Simulation summary

DFT-r2SCAN run on Zr4BN3 (Pm-3m), dilute Nb_Zr (remark: with a chemical potential of -0.35 eV for the replaced atom) finished: heat of solution from its element = 0.71 eV
DFT-r2SCAN run on V2C (P-3m1), dilute Te impurity (remark: it replaces V; with a chemical potential of -0.28 eV for the replaced atom) finished: heat of solution from its element = 4.30 eV
DFT-r2SCAN run on SnGe7 (P-43m), dilute B solute on Ge's site (remark: with a chemical potential of 0.0 eV for the replaced atom) finished: heat of solution from its element = 1.02 eV
DFT-r2SCAN run on Y8CoIn3 (P63mc), dilute Al impurity (remark: it replaces In; with a chemical potential of -1.62 eV for the replaced atom) finished: heat of solution from its element = -1.07 eV
DFT-r2SCAN run on Zr3CuO (Cmcm), dilute Si impurity (remark: it replaces Cu; with a chemical potential of -0.34 eV for the replaced atom) finished: heat of solution from its element = -1.99 eV
DFT-r2SCAN run on Ti7SiN8 (Fm-3m), dilute Al impurity (remark: it replaces Si; with a chemical potential of 0.0 eV for the replaced atom) finished: heat of solution from its element = -2.73 eV
DFT-r2SCAN run on theta-TaN (P-6m2), dilute Ba solute on Ta's site (remark: with a chemical potential of -1.59 eV for the replaced atom) finished: heat of solution from its element = 6.97 eV
DFT-r2SCAN run on MoN (P63/mmc), dilute Sn impurity (remark: it replaces Mo; with a chemical potential of 0.0 eV for the replaced atom) finished: heat of solution from its element = 3.80 eV